With r2SCAN + T-matrix and Boltzmann transport, we obtain for interstitial Zn (Zn<sub>i</sub>) in Mg1 O1 (charge state q = 0) (remark: this method missed its lab check) a lattice thermal conductivity at 300 K for a defect concentration of 1 × 10¹⁷ cm⁻³ of 53.7 W/m-K, a k<sub>L</sub> (300 K, defect conc. 1e18 cm⁻³) of 53.0 W/m-K, a lattice thermal conductivity at 300 K for a defect concentration of 1 × 10¹⁹ cm⁻³ of 47.9 W/m-K, a κ<sub>latt</sub>(300 K) at a defect concentration of 1×10²⁰ cm⁻³ of 29.4 W/m-K and a phononic thermal conductivity at 300 K with 1 × 10²¹ defects per cubic centimetre of 10.5 W/m-K.

With HSE06 (partly with r2SCAN force constants) + T-matrix and Boltzmann transport, we obtain for Ca on C's site in 4H-SiC in P63mc (4H polytype, hexagonal (h) C site, charge +2, Ca relaxed off the site, no free-carrier scattering, 1e20 defects/cm³, averaged over directions) (remark: the same calculation in r2SCAN missed its lab check on dopants that give free carriers; the defect's scattering is probably a little low; may not be converged in the phonon mesh; rough, as its electronic state depends on the k-points) a 300 K lattice thermal conductivity with phonon MFPs boundary-limited to 20 nm of 22.3 W/m-K, a 300 K lattice thermal conductivity with phonon MFPs boundary-limited to 100 nm of 42.0 W/m-K and a 300 K lattice thermal conductivity with phonon MFPs boundary-limited to 1000 nm of 65.8 W/m-K.

Calculations on Ni incorporated on the Hf sublattice (NiHf) in monoclinic HfO<sub>2</sub> (defect conc. 1E20/cm3, q = -2, 2 unpaired e⁻, directional avg., excl. free-carrier scattering) with HSE06 (partly with r2SCAN force constants) + T-matrix and Boltzmann transport (remark: the same calculation in r2SCAN missed its lab check on dopants that give free carriers; leaves out scattering by the defect's spin or reorientation; the host's anharmonic force constants fit less well than usual) yield a lattice thermal conductivity κ<sub>L</sub> at 300 K in the mass-only approximation for defect scattering of 12.4 W/m-K.

Calculations on Cr incorporated on the Ga sublattice (CrGa) in corundum-type Ga<sub>2</sub>O<sub>3</sub> (charge q = 0, 2S = 3, direction-averaged) with HSE06 (partly with r2SCAN force constants) + T-matrix and Boltzmann transport (remark: the same calculation in r2SCAN missed its lab check; leaves out scattering by the defect's spin or reorientation) yield a lattice thermal conductivity at 300 K for a defect concentration of 1 × 10¹⁷ cm⁻³ of 14.7 W/m-K, a k<sub>L</sub> (300 K, defect conc. 1e18 cm⁻³) of 14.7 W/m-K, a lattice thermal conductivity at 300 K for a defect concentration of 1 × 10¹⁹ cm⁻³ of 14.7 W/m-K, a κ<sub>latt</sub>(300 K) at a defect concentration of 1×10²⁰ cm⁻³ of 14.4 W/m-K and a phononic thermal conductivity at 300 K with 1 × 10²¹ defects per cubic centimetre of 12.7 W/m-K.

Calculations on interstitial Au (Au<sub>i</sub>) in zinc-blende GeSi (ordered model, q = +1, n<sub>def</sub> = 1×10²⁰ cm⁻³, without phonon-carrier scattering) with PBEsol (partly with r2SCAN force constants) + T-matrix and Boltzmann transport (remark: the same calculation in r2SCAN missed its lab check on dopants that give free carriers; may not be converged in the phonon mesh; the real, disordered material conducts heat much less well; rough, as an atom is too loosely held to be harmonic) yield a 300 K lattice thermal conductivity with phonon MFPs boundary-limited to 20 nm of 6.27 W/m-K, a 300 K lattice thermal conductivity with phonon MFPs boundary-limited to 100 nm of 10.8 W/m-K and a 300 K lattice thermal conductivity with phonon MFPs boundary-limited to 1000 nm of 15.6 W/m-K.

With PBEsol (partly with r2SCAN force constants) + T-matrix and Boltzmann transport, we obtain for Mn incorporated on the Ga sublattice (MnGa) in Ga1 N1 (defect conc. 1E20/cm3, q = +2, 2 unpaired e⁻, directional avg., excl. free-carrier scattering) (remark: the same calculation in r2SCAN missed its lab check on dopants that give free carriers; the defect's scattering is probably a little low; leaves out scattering by the defect's spin or reorientation; the change in the bonds probably reaches beyond the atoms calculated; from a small supercell, whose images affect the defect strongly) a 300 K lattice thermal conductivity with phonon MFPs boundary-limited to 20 nm of 16.4 W/m-K, a 300 K lattice thermal conductivity with phonon MFPs boundary-limited to 100 nm of 38.1 W/m-K and a 300 K lattice thermal conductivity with phonon MFPs boundary-limited to 1000 nm of 80.5 W/m-K.

Calculations on interstitial Co (Co<sub>i</sub>) in α-Al<sub>2</sub>O<sub>3</sub> (q = +1, S = 2/2, without phonon–carrier scattering, n<sub>def</sub> = 1×10²⁰ cm⁻³) with HSE06 (partly with r2SCAN force constants) + T-matrix and Boltzmann transport (remark: the same calculation in r2SCAN missed its lab check on dopants that give free carriers; the defect's scattering is probably a little low; leaves out scattering by the defect's spin or reorientation) yield an in-plane (⊥ c) lattice thermal conductivity at 300 K of 28.3 W/m-K and a lattice thermal conductivity along the c axis at 300 K of 29.9 W/m-K.

Calculations on Mo incorporated on the In sublattice (MoIn) in As1 In1 (q = +1, S = 2/2, without phonon–carrier scattering, n<sub>def</sub> = 1×10²⁰ cm⁻³) with HSE06 (partly with r2SCAN force constants) + T-matrix and Boltzmann transport (remark: the same calculation in r2SCAN missed its lab check on dopants that give free carriers; the defect's scattering is probably a little low; leaves out scattering by the defect's spin or reorientation) yield a 300 K lattice thermal conductivity with phonon MFPs boundary-limited to 20 nm of 3.03 W/m-K, a 300 K lattice thermal conductivity with phonon MFPs boundary-limited to 100 nm of 6.58 W/m-K and a 300 K lattice thermal conductivity with phonon MFPs boundary-limited to 1000 nm of 13.4 W/m-K.

With PBEsol (partly with r2SCAN force constants) + T-matrix and Boltzmann transport, we obtain for Co incorporated on the Zn sublattice (CoZn) in Ga1 In1 O4 Zn1 in R3m, #160 (ordered structure, neutral defect, 3 unpaired electrons, directionally averaged) (remark: the same calculation in r2SCAN missed its lab check; leaves out scattering by the defect's spin or reorientation; the real, disordered material conducts heat much less well; sensitive to a small gap between the defect's levels) a lattice thermal conductivity at 300 K for a defect concentration of 1 × 10¹⁷ cm⁻³ of 22.7 W/m-K, a k<sub>L</sub> (300 K, defect conc. 1e18 cm⁻³) of 22.7 W/m-K, a lattice thermal conductivity at 300 K for a defect concentration of 1 × 10¹⁹ cm⁻³ of 22.7 W/m-K, a κ<sub>latt</sub>(300 K) at a defect concentration of 1×10²⁰ cm⁻³ of 22.4 W/m-K and a phononic thermal conductivity at 300 K with 1 × 10²¹ defects per cubic centimetre of 20.5 W/m-K.

With r2SCAN + T-matrix and Boltzmann transport, we obtain for interstitial Mg (Mg<sub>i</sub>) in Al1 Sb1 (N<sub>defect</sub> = 1e20 cm^-3, charge state +2, free-carrier scattering omitted) (remark: this method missed its lab check on dopants that give free carriers; the defect's scattering is probably a little low) a 300 K lattice thermal conductivity with phonon MFPs boundary-limited to 20 nm of 4.64 W/m-K, a 300 K lattice thermal conductivity with phonon MFPs boundary-limited to 100 nm of 10.8 W/m-K and a 300 K lattice thermal conductivity with phonon MFPs boundary-limited to 1000 nm of 23.1 W/m-K.

With PBEsol (partly with r2SCAN force constants) + T-matrix and Boltzmann transport, we obtain for Cd incorporated on the Si sublattice (CdSi) in β-Si<sub>3</sub>N<sub>4</sub> in P6<sub>3</sub>/m, #176 (direction-averaged, q = -2, n<sub>def</sub> = 1e20 cm⁻³, carrier-phonon scattering not included) (remark: the same calculation in r2SCAN missed its lab check on dopants that give free carriers; this method makes the pure crystal's conductivity far too high) a lattice thermal conductivity κ<sub>L</sub> at 300 K in the mass-only approximation for defect scattering of 75.5 W/m-K.

Calculations on Ir on Si's site in diamond cubic Si in Fd-3m (charge -1, no free-carrier scattering) with r2SCAN + T-matrix and Boltzmann transport (remark: this method missed its lab check on dopants that give free carriers; rough, as it's largely extrapolated to long waves; rough, as its electronic state depends on the k-points) yield a phononic thermal conductivity at 300 K with 1 × 10²¹ defects per cubic centimetre of 9.07 W/m-K.